Calculated properties

At the MACE-MPA-0 (machine-learned potential) level, S_P (next to 6 Ru and 3 Ti) in trigonal titanium ruthenium phosphide (TiRuP) (space group P31m) (on 1 of 9 sublattice sites) shows a substitutional energy of 1.07 eV.